When N on C's site with added H near the interface of nitrided SiO2 on the polar faces of 4H-SiC (6.4 Å into the 4H-SiC from interface 1, the Si face, (0001), of 4H-SiC against nitrided SiO2) is calculated with hybrid DFT (HSE06) (remark: one site in one model; not checked against measurements), the E_bind(H) w.r.t. H_i 4.9 Å into 4H-SiC, positive if bound, EF = E_midgap of 4H-SiC is 0.39 eV and the energy gained by moving H from an interstitial site 4.9 Å into 4H-SiC to the bound site, EF at the conduction-band edge of 4H-SiC is 0.82 eV.